Simulation summary

HgAuTeI [Pbcm]
functional: r2SCAN+rVV10
energy of formation: -0.14 eV per atom

LaRe2Si2 [Imma]
functional: r²SCAN
energy of formation: -0.58 eV per atom

K2V2O5 [Cc]
functional: r2SCAN+U
energy of formation: -2.34 eV per atom

KRh5ZnP2 [P4/mmm]
functional: r²SCAN
energy of formation: -0.45 eV per atom

FrAcSiS4 [P212121]
functional: HSEsol
energy of formation: -1.67 eV per atom

Li3CrF6 [P21/c]
functional: r2SCAN+rVV10
energy of formation: -3.18 eV per atom

CeMg8Zr [P-6m2]
functional: GGA-PBE
energy of formation: 0.02 eV per atom

Mn2Ge5O12 [P-1]
functional: r2SCAN+U+rVV10
energy of formation: -1.91 eV per atom